{"formula": "TlAgGeTe3", "sg": "P4/mcc", "case": "(101) surface", "xc": "r2SCAN", "remark": "perhaps lowered by a distortion", "γ_surf [J/m²]": 0.23}
{"formula": "MgSb2I2", "sg": "R3m", "xc": "HSE06+D3", "heat of formation [eV/atom]": -0.65}
{"formula": "CsTa3O8", "sg": "R-3c", "case": "(01-12) surface plane", "xc": "r2SCAN", "γ_surf [J/m²]": 0.53}
{"formula": "LuNiZnSi2", "sg": "I-4m2", "case": "(110) surface plane, treated as non-magnetic", "xc": "r2SCAN", "workfunction [eV]": 4.26}
{"formula": "PtVO4", "sg": "P-42_1m", "xc": "r2SCAN+U", "r2SCAN+U BTE phonon MFP at 50% thermal conductivity accumulation at room temperature [nm]": 114.3, "r2SCAN+U BTE 4ph share of heat-carrying phonon scattering at room temperature [%]": 3.2}
{"formula": "Ti4VC5", "sg": "I4/m", "xc": "PBEsol", "K0 [GPa]": 281}
{"formula": "CaAlZr6N8", "sg": "R3m", "xc": "r2SCAN", "heat of formation [eV/atom]": -1.83}
{"formula": "3R-CuRhO2", "xc": "Boltzmann transport at a constant relaxation time (r2SCAN's bands fitted to HSE06's, with spin-orbit coupling)", "conductivity mass for p-type doping of 10²¹ cm⁻³ at 600 K [mₑ]": 2.45, "Seebeck coefficient at 600 K and a hole concentration of 10²¹ cm⁻³ in the constant relaxation time approximation [μV/K]": 217, "n-type power factor anisotropy at 600 K (best-axis peak over worst-axis value at the same doping)": 1.0, "p-type power factor anisotropy at 600 K (best-axis peak over worst-axis value at the same doping)": 5.5, "Nv*K* at 600 K for an electron density of 10²¹ cm⁻³": 5.7, "p-type Fermi surface complexity factor Nv*K* (10²¹ cm⁻³, 600 K)": 3.4}
{"formula": "BeBPS", "sg": "R3m", "xc": "HSE06", "total magnetic moment per atom [Bohr magnetons per atom]": 0.00}
{"formula": "YAu", "sg": "Cmcm", "xc": "r2SCAN", "heat of formation [eV/atom]": -0.96}
{"formula": "TaAsS", "sg": "Immm", "xc": "r2SCAN+rVV10", "total magnetic moment per atom [Bohr magnetons per atom]": 0.00}
{"formula": "Na3Zr4Se7", "sg": "R3", "xc": "r2SCAN", "heat of formation [eV/atom]": -1.44}